Calculated properties

We ran rev-vdW-DF2 on the band of the symmetric C-H stretch of CH2 bonded to two C (mixed with the C-H stretch of CH bonded to two C and Ir; the higher in wavenumber of 2 such; 2 modes per cell) at the reacting site after the step O-H* + Ir(EtCp)(cod) → O-Ir(cod)* + EtCpH (cod = 1,5-cyclooctadiene) on α-cristobalite SiO2(101) with 4.9 single silanols per nm² (1.6 nm² cell) (remark: such values missed their lab check in r2SCAN+rVV10; the product may have lower forms) and found that its harmonic freq. (intensity-weighted avg.) is 2951 cm-1. We ran r²SCAN on a Ga atom (bonded to 4 O; 3.76 Å from the defect) at interstitial H (charge -1; as a hydroxyl; nearest metals Zn at 2.4 Å, Zn at 2.5 Å, Zn at 2.5 Å, Ga at 2.5 Å and Zn at 2.9 Å) in amorphous oxide with a metal composition of In:Ga:Zn = 1:1:2 (remark: not checked against measurements; a learned potential made the glass; it may ionize in a larger cell; metals trap two of the electrons, and in HSE06 such forms are almost never as stable as charge +1; without the cell's charged background, about 0.2 eV higher per unit of positive charge; with the core hole its sign may differ) and found that its Ga 1s XPS binding energy shift (initial-state approximation) referenced to the mean of all Ga sites in the defect-free film is 0.35 eV and its defect-induced initial-state shift in the Ga 1s binding energy of the same atom is 0.06 eV. When the reaction N-SiH2(NHtBu)* + H → N-SiH(NHtBu)* + H2 (hydrogen abstraction by a radical; following N-H* + SiH2(NHtBu)2 → N-SiH2(NHtBu)* + tBuNH2; the grafted Si is bonded to one NH of the surface) on β-Si3N4(0001) surface with 6.0 NH2/nm² and 6.0 NH/nm² (A_cell = 1.50 nm²) is calculated with r2SCAN+rVV10 (remark: not checked against measurements; no other adsorption site was searched), the reactant adsorption energy (negative if bound) is -0.16 eV. We ran r2SCAN+rVV10 on the reaction Si-CH3 + CH3OH → Si-OCH3 + CH4 of one molecule with one Si-CH3 bond in hydrogenated amorphous silicon carbide (SiC:H) with 42% H (modelled as Si40C44H60) (at one 1.89 Å bond picked as typical, with the attacked Si bonded to 4 C, and the leaving C to 3 H and 1 Si at angles of 111°, 111° and 112° to the bond) (remark: this method missed its lab check on reaction energies; the glass is a bond-switching model) and found that its ΔG_rxn (25 °C, gas-phase byproduct, each gas at 1 bar) is -1.05 eV, its ΔG_rxn (400 °C, gas-phase byproduct, each gas at 1 bar) is -0.89 eV and its ΔG_rxn (900 °C, gas-phase byproduct, each gas at 1 bar) is -0.67 eV.